Hg2Mn4SeTe5 (Cm), lattice fixed to that of Cd4Hg2SeTe5; r²SCAN; total magnetic moment per atom 1.7 μB/atom
HfVSe3Te (P3m1); vdW-DF2; enthalpy of formation -0.9 eV/atom